First-principles data

transition-state theory on r2SCAN+rVV10 run on bare ruthenium(0001), reaction Ru(tmm)(CO)3 → C7H5O3Ru* + H* (by C-H scission; Ru(tmm)(CO)3 = tricarbonyl(trimethylenemethane)ruthenium) at a full inhibitor layer of benzaldehyde (bound by benzaldehyde → C7H5O* + ½ H2; 2.5 per nm²), 1.57 nm² cell, gas at 10 Pa (remark: not checked against measurements; the inhibitors move aside, over an unknown barrier; with estimated vibrations) finished: lg(A/s⁻¹) for the forward reaction of the adsorbed reactant, T = 250 °C = 12.5, log10 k_fwd (k_fwd in s⁻¹, adsorbed reactant) at 250 °C = -6.5
transition-state theory on r2SCAN+rVV10 run on disordered RuO2 layer on Ru(0001), with 3.8 OH per nm² (a model of ruthenium's native oxide), reaction Hf(NMe2)4 → C8H23HfN4* + H* (by C-H scission; Hf(NMe2)4 = tetrakis(dimethylamido)hafnium), 1.57 nm² cell, gas at 10 Pa (remark: this method missed its lab check on sticking probabilities; a structure isn't fully relaxed; includes a change of the surface's moments; includes a rearrangement of the surface; one patch of a glass that a learned potential made; with estimated vibrations) finished: lg(A/s⁻¹) for the forward reaction of the adsorbed reactant, T = 250 °C = 13.6, log10 k_fwd (k_fwd in s⁻¹, adsorbed reactant) at 250 °C = 4.3
transition-state theory on r2SCAN+rVV10 run on a-SiO2 slab with 4.1 surface OH per nm², reaction O-H* + HfCl4 → O-HfCl3* + HCl at a full inhibitor layer of butylphosphonic acid (bound by BuPO3H2 + OH* → PC4H10O3* + H2O; 3.4 per nm²), 1.45 nm² cell, gas at 10 Pa (remark: not checked against measurements; an unconfirmed saddle; one patch of a glass that a learned potential made; the slab has a lower form; with estimated vibrations) finished: lg(A/s⁻¹) for the forward reaction of the adsorbed reactant, T = 250 °C = 12.3, log10 k_fwd (k_fwd in s⁻¹, adsorbed reactant) at 250 °C = -11.4
transition-state theory on r2SCAN+rVV10 run on a-Al2O3 slab with 7.2 surface OH per nm², reaction Mo(CO)6 → Mo(CO)5* + CO at a full inhibitor layer of butyltrihydroxysilane (bound by Si(nBu)(OH)3 + OH* → SiC4H11O3* + H2O; 3.6 per nm²), less one molecule per cell,, 1.11 nm² cell, gas at 10 Pa (remark: not checked against measurements; one patch of a glass that a learned potential made; the slab has a lower form; with estimated vibrations) finished: lg(A/s⁻¹) for the forward reaction of the adsorbed reactant, T = 250 °C = 12.6, log10 k_fwd (k_fwd in s⁻¹, adsorbed reactant) at 250 °C = -10.6
transition-state theory on r2SCAN+rVV10 run on OH-terminated a-MoO3 (4.1 OH/nm²) as a model for molybdenum native oxide, reaction [C6H6N]* + Hf(NMe2)4 → NMe2* + [C6H6N]Hf(NMe2)3 (Hf(NMe2)4 = tetrakis(dimethylamido)hafnium) at a full inhibitor layer of aniline (bound by aniline + OH* → C6H6N* + H2O; 2.7 per nm²), 1.46 nm² cell, gas at 10 Pa (remark: not checked against measurements; a structure isn't fully relaxed; an inhibitor lifts off the surface, over an unknown barrier; from a constrained structure, not a true saddle; its electronic state is in doubt; one patch of a glass that a learned potential made; with estimated vibrations) finished: lg(A/s⁻¹) for the forward reaction of the adsorbed reactant, T = 250 °C = 13.6, log10 k_fwd (k_fwd in s⁻¹, adsorbed reactant) at 250 °C = 5.4
transition-state theory on r2SCAN+rVV10 run on bare tungsten(110), reaction Mo(NtBu)2(NMe2)2 → Mo(NtBu)(NMe2)2* + NtBu* (Mo(NtBu)2(NMe2)2 = bis(tert-butylimido)bis(dimethylamido)molybdenum) at a full inhibitor layer of pyridine (bound by pyridine → C5H4N* + ½ H2; 4.7 per nm²), less one molecule per cell,, 1.48 nm² cell, gas at 10 Pa (remark: not checked against measurements; from a constrained structure, not a true saddle; the inhibitors move aside, over an unknown barrier; with estimated vibrations) finished: lg(A/s⁻¹) for the forward reaction of the adsorbed reactant, T = 250 °C = 9.2, log10 k_fwd (k_fwd in s⁻¹, adsorbed reactant) at 250 °C = -39.5
transition-state theory on r2SCAN+rVV10 run on hydroxylated monoclinic ZrO2(-111), with 4.5 bridging OH per nm², carrying the product of O-H* + RuO4 → O-RuO3(OH)*, reaction RuO3(OH)* + H2 → RuHO3* + H2O, 1.33 nm² cell, gas at 10 Pa (remark: not checked against measurements; with estimated vibrations) finished: lg(A/s⁻¹) for the forward reaction of the adsorbed reactant, T = 250 °C = 11.3, log10 k_fwd (k_fwd in s⁻¹, adsorbed reactant) at 250 °C = 0.0
transition-state theory on r2SCAN+rVV10 run on bare TiN(100) surface, reaction Mo(cht)(CO)3 → C10H7MoO3* + H* (by C-H scission, on the surface's metal atoms; Mo(cht)(CO)3 = tricarbonyl(cycloheptatriene)molybdenum) at a full inhibitor layer of butylphosphonic acid (bound by BuPO3H2 → PC4H10O3* + ½ H2; 5.6 per nm²), less one molecule per cell,, 1.78 nm² cell, gas at 10 Pa (remark: not checked against measurements; from a constrained structure, not a true saddle; its electronic state is in doubt; with estimated vibrations) finished: lg(A/s⁻¹) for the forward reaction of the adsorbed reactant, T = 250 °C = 10.8, log10 k_fwd (k_fwd in s⁻¹, adsorbed reactant) at 250 °C = -29.3
transition-state theory on r2SCAN+rVV10 run on a-TiO2 slab with 4.1 surface OH per nm², reaction O-[C4H12NSi]* + Hf(NMe2)4 → O-Hf(NMe2)3* + [C4H12NSi]NMe2* (Hf(NMe2)4 = tetrakis(dimethylamido)hafnium) at a full inhibitor layer of bis(dimethylamino)dimethylsilane (bound by SiMe2(NMe2)2 + H* → SiC4H12N* + C2H7N; 2.0 per nm²), less one molecule per cell,, 1.46 nm² cell, gas at 10 Pa (remark: not checked against measurements; from a constrained structure, not a true saddle; one patch of a glass that a learned potential made; the true top may be higher; with estimated vibrations) finished: lg(A/s⁻¹) for the forward reaction of the adsorbed reactant, T = 250 °C = 13.1, log10 k_fwd (k_fwd in s⁻¹, adsorbed reactant) at 250 °C = -5.1
transition-state theory on r2SCAN+rVV10 run on bare copper(111), reaction [C6H5N]H* + SiH3(NiPr2) → [C6H5N]SiH3* + HNiPr2 (SiH3(NiPr2) = (diisopropylamino)silane) at a full inhibitor layer of aniline (bound by aniline → C6H6N* + ½ H2; 5.4 per nm²), 1.48 nm² cell, gas at 10 Pa (remark: not checked against measurements; from a constrained structure, not a true saddle; with estimated vibrations) finished: lg(A/s⁻¹) for the forward reaction of the adsorbed reactant, T = 250 °C = 12.4, log10 k_fwd (k_fwd in s⁻¹, adsorbed reactant) at 250 °C = -48.1
transition-state theory on r2SCAN+rVV10 run on a-Ta2O5 slab with 4.7 surface OH per nm², reaction O-[C5H13O2Si]* + Hf(NMe2)4 → O-Hf(NMe2)3* + [C5H13O2Si]NMe2 (Hf(NMe2)4 = tetrakis(dimethylamido)hafnium) at a full inhibitor layer of trimethoxy(propyl)silane (bound by Si(nPr)(OMe)3 + H* → SiC5H13O2* + CH4O; 1.6 per nm²), 1.27 nm² cell, gas at 10 Pa (remark: not checked against measurements; an unconfirmed saddle; one patch of a glass that a learned potential made; the slab has a lower form; with estimated vibrations) finished: lg(A/s⁻¹) for the forward reaction of the adsorbed reactant, T = 250 °C = 8.5, log10 k_fwd (k_fwd in s⁻¹, adsorbed reactant) at 250 °C = -9.6
transition-state theory on r2SCAN+rVV10 run on non-crystalline Si3N4 with 4.3 surface NH2 and 4.3 surface NH per square nanometer, reaction [C2H3O2]* + Hf(OtBu)4 → OtBu* + [C2H3O2]Hf(OtBu)3 (Hf(OtBu)4 = tetrakis(tert-butoxo)hafnium) at a full inhibitor layer of acetic acid (bound by AcOH + NH2* → C2H3O2* + NH3; 4.3 per nm²), less one molecule per cell,, 1.16 nm² cell, gas at 10 Pa (remark: not checked against measurements; an unconfirmed saddle; crowded by its periodic images; its edge-sharing tetrahedra may be unusually reactive; one patch of a glass that a learned potential made; the slab has a lower form; with estimated vibrations) finished: lg(A/s⁻¹) for the forward reaction of the adsorbed reactant, T = 250 °C = 13.1, log10 k_fwd (k_fwd in s⁻¹, adsorbed reactant) at 250 °C = -18.4
transition-state theory on r2SCAN+rVV10 run on amorphous HfO2 with 6.7 OH per nm², reaction O-[C3H9Si]* + HfCp(NMe2)3 → O-Hf(C5H5)(NMe2)2* + [C3H9Si]NMe2 (HfCp(NMe2)3 = (cyclopentadienyl)tris(dimethylamido)hafnium) at a full inhibitor layer of (dimethylamino)trimethylsilane (bound by SiMe3(NMe2) + H* → SiC3H9* + C2H7N; 2.5 per nm²), less one molecule per cell,, 1.19 nm² cell, gas at 10 Pa (remark: not checked against measurements; from a constrained structure, not a true saddle; one patch of a glass that a learned potential made; the true top may be higher; with estimated vibrations) finished: lg(A/s⁻¹) for the forward reaction of the adsorbed reactant, T = 250 °C = 10.3, log10 k_fwd (k_fwd in s⁻¹, adsorbed reactant) at 250 °C = -7.6
transition-state theory on r2SCAN+rVV10 run on bare molybdenum(110), reaction SiMe2(nBu)(NMe2) → SiMe2(nBu)* + NMe2* (SiMe2(nBu)(NMe2) = butyl(dimethylamino)dimethylsilane), 1.12 nm² cell, gas at 10 Pa (remark: this method missed its lab check on sticking probabilities; crowded by its periodic images; with estimated vibrations) finished: lg(A/s⁻¹) for the forward reaction of the adsorbed reactant, T = 250 °C = 11.9, log10 k_fwd (k_fwd in s⁻¹, adsorbed reactant) at 250 °C = 7.7